Calculated properties

We ran optB86b-vdW on PtTaNbS4Se2 [Cm] (remark: doubtful: it includes the strain energy of another functional's geometry) and found that its enthalpy of mixing ΔH_mix from the C2/m end members PtNb2S4Se2 and PtTa2S4Se2 is -0.247 meV/atom.